* additional Br atom in a-Ti$_{35}$Si$_{22}$N$_{43}$, mean over cells, without zero-point energy: r²SCAN (remark: not checked against measurements; a site's energy may be too low, if the glass itself settled; a saddle's energy may be too low, if the glass itself settled; a most stable site has a host atom moved to another place, and a lower one may have been missed; leaves out a cell with no converged saddle; for H in metallic glasses such barriers are mostly above the measured ones; a learned potential made the glass) diffusion barrier 4.88 eV